Relaxed structures from a DFT study of Be on Al's site next to Si on Al's site in AlAs (F-43m)

They can include metastable forms, forms that only their symmetry keeps from distorting, and reference structures, such as a clean host or a free molecule. Many lattices were held, and may come from another functional. Learned potentials proposed many of the starting structures, and made any amorphous part.

A supercell with the defect (106 Al, 108 As, 1 Be and 1 Si atoms), relaxed in r2SCAN:
216
Lattice="0 0 17.0359 0 17.0361 0 -17.0361 0 0" pbc="T T T"
Al -14.228 2.825 0
Al -8.528 2.826 0
Al -2.837 2.836 0.005
Al -5.68 5.68 0
Al -0.003 5.687 0.007
Al -14.196 8.532 0.001
Al -2.829 8.531 0.002
Al -16.987 11.403 0.023
Al -5.676 11.36 0.001
Al -8.522 14.189 0.008
Al -11.398 16.957 0.028
Al -5.678 17.032 0.002
As -15.527 12.887 1.311
As -12.863 15.525 1.341
As -15.616 1.408 1.429
As -9.967 1.403 1.397
As -4.257 1.417 1.42
As -12.779 4.239 1.403
As -7.105 4.253 1.415
As -1.419 4.258 1.421
As -15.615 7.103 1.418
As -9.942 7.1 1.416
As -4.255 7.102 1.416
As -7.101 9.94 1.417
As -12.78 9.95 1.418
As -1.401 9.956 1.409
As -9.948 12.777 1.42
As -4.253 12.78 1.417
As -7.101 15.616 1.419
As -1.391 15.614 1.402
Al -11.361 2.827 2.837
Al -5.68 2.837 2.838
Al 0.001 2.836 2.84
Al -14.198 5.672 2.829
Al -8.521 5.678 2.837
Al -2.839 5.682 2.839
Al -17.033 8.53 2.838
Al -11.366 8.527 2.832
Al -5.678 8.521 2.837
Al -14.22 11.413 2.783
Al -8.525 11.363 2.834
Al -2.829 11.36 2.837
Al -16.987 14.173 2.793
Al -11.396 14.215 2.801
Al -5.677 14.197 2.837
Al -14.17 16.989 2.804
Al -8.533 17.032 2.831
Al -2.822 17.029 2.825
As -12.784 1.404 4.244
As -15.607 9.96 4.234
As -12.781 12.779 4.245
As -1.401 12.787 4.239
As -15.615 15.614 4.247
As -9.953 15.61 4.242
As -7.104 1.416 4.252
As -1.419 1.417 4.258
As -15.613 4.257 4.257
As -9.944 4.256 4.255
As -4.259 4.258 4.258
As -12.78 7.096 4.252
As -7.099 7.099 4.256
As -1.417 7.101 4.257
As -9.941 9.939 4.257
As -4.257 9.943 4.256
As -7.099 12.779 4.257
As -4.252 15.617 4.252
Al -14.194 2.829 5.667
Al -8.519 2.838 5.675
Al -2.837 2.836 5.677
Al -17.033 5.68 5.677
Al -11.36 5.68 5.674
Al -5.679 5.68 5.677
Al -14.199 8.53 5.666
Al -8.52 8.521 5.676
Al -2.838 8.52 5.676
Al -17.033 11.359 5.667
Al -11.366 11.364 5.669
Al -5.679 11.359 5.676
Al -14.197 14.195 5.664
Al -8.528 14.199 5.668
Al -2.828 14.194 5.666
Al -17.029 17.028 5.668
Al -11.358 17.034 5.669
Al -5.678 17.033 5.676
As -15.618 1.417 7.094
As -9.939 1.416 7.097
As -4.254 1.417 7.101
As -12.78 4.256 7.091
As -7.098 4.258 7.097
As -1.417 4.257 7.099
As -15.613 7.1 7.099
As -9.94 7.101 7.097
As -4.258 7.098 7.098
As -12.78 9.945 7.099
As -7.101 9.94 7.099
As -1.415 9.939 7.096
As -15.614 12.778 7.094
As -9.943 12.78 7.097
As -4.256 12.78 7.091
As -12.777 15.614 7.093
As -7.108 15.617 7.099
As -1.416 15.618 7.096
Al -8.528 -0.002 8.525
Al -17.032 2.834 8.517
Al -11.353 2.844 8.51
Al -5.677 2.838 8.517
Al -14.195 5.672 8.523
Al -8.517 5.682 8.515
Al -2.838 5.678 8.518
Al -17.033 8.519 8.517
Al -11.36 8.522 8.517
Al -5.679 8.52 8.517
Al -14.198 11.368 8.525
Al -8.521 11.36 8.518
Al -2.839 11.358 8.515
Al -11.363 14.199 8.519
Al -5.68 14.196 8.516
Al -0.003 14.19 8.51
Al -14.197 17.033 8.506
Al -2.83 17.032 8.524
As -12.777 1.418 9.93
As -7.099 1.416 9.937
As -9.938 4.26 9.937
As -4.256 4.257 9.942
As -12.781 7.103 9.941
As -7.099 7.101 9.938
As -1.415 7.097 9.939
As -15.617 9.94 9.938
As -9.942 9.942 9.94
As -4.259 9.939 9.938
As -7.104 12.782 9.942
As -1.419 12.776 9.938
As -15.616 15.615 9.93
As -4.256 15.615 9.94
As -1.401 1.416 9.954
As -15.614 4.239 9.956
As -12.779 12.794 9.959
As -9.956 15.617 9.956
Al -11.365 0.023 11.368
Al -14.169 2.828 11.369
Al -8.512 2.844 11.353
Al -2.837 2.835 11.361
Al -17.032 5.679 11.362
Al -11.353 5.687 11.353
Al -5.677 5.68 11.359
Al -14.194 8.53 11.367
Al -8.519 8.521 11.359
Al -2.838 8.519 11.36
Al -11.362 11.359 11.369
Al -5.68 11.359 11.36
Al 0.001 11.357 11.361
Al -14.228 14.196 11.371
Al -8.529 14.196 11.371
Al -2.836 14.192 11.361
Al -17.034 17.001 11.367
Al -5.678 17.034 11.359
As -15.576 1.366 12.831
As -9.928 1.419 12.778
As -4.259 1.42 12.778
As -1.402 4.241 12.78
As -12.777 4.269 12.779
As -7.097 4.259 12.779
As -15.616 7.102 12.779
As -9.94 7.1 12.78
As -4.255 7.093 12.78
As -7.105 9.944 12.782
As -1.419 9.939 12.78
As -12.783 9.954 12.792
As -15.613 12.767 12.789
As -9.97 12.798 12.792
As -4.257 12.777 12.78
As -12.815 15.649 12.83
As -7.098 15.615 12.779
As -1.415 15.608 12.793
Al -17.034 2.83 14.231
Al -11.366 2.828 14.173
Al -5.679 2.838 14.199
Al -14.197 5.69 14.2
Al -8.527 5.671 14.198
Al -2.83 5.672 14.201
Al -17.029 8.528 14.204
Al -11.358 8.527 14.198
Al -5.678 8.52 14.199
Al -14.17 11.391 14.244
Al -8.533 11.366 14.201
Al -2.822 11.372 14.203
Al -16.993 14.219 14.208
Al -5.678 14.195 14.2
Si -14.216 16.997 14.236
Al -8.515 17.028 14.205
Al -2.842 17.034 14.199
Al -11.398 14.169 14.275
As -12.816 1.367 15.585
As -7.098 1.417 15.618
As -1.416 1.405 15.624
As -9.956 4.239 15.616
As -15.616 4.266 15.618
As -4.256 4.256 15.617
As -12.777 7.103 15.618
As -7.107 7.098 15.617
As -1.416 7.102 15.616
As -15.616 9.947 15.619
As -4.252 9.945 15.614
As -9.953 9.953 15.622
As -7.1 12.777 15.616
As -1.392 12.796 15.619
As -9.936 15.614 15.62
As -4.258 15.614 15.618
As -12.864 12.857 15.706
As -15.492 15.573 15.66
Al -11.363 5.678 17.034
Al -8.529 8.528 17.033
Al -11.396 11.395 17.018
Be -14.157 14.201 17.031
Al -2.826 14.198 17.034
Al -16.993 17.025 17.013
